First-principles data

* hydroxylated wurtzite ZnO(0001), with 5.6 bridging OH per nm², surface Zn atom (bonded to 3 O, and to N of the adsorbate; 1.1 Å below the adsorbate-free surface's top heavy atom) beside the adsorbed product of the step O-Sn(NMe2)3* + H2O → O-Sn(NMe2)2(OH)* + HNMe2 (earlier: Sn(NMe2)4 binds at O-H and loses NMe2 as HNMe2), coverage 0.92 per nm²: r2SCAN+rVV10 (remark: the slab has an unscreened polarization field; the product may have lower forms) length of the shortest zinc–oxygen bond 1.99 angstrom, longest Zn–O bond length 2.04 angstrom, surface–adsorbate Zn–N bond length 2.04 angstrom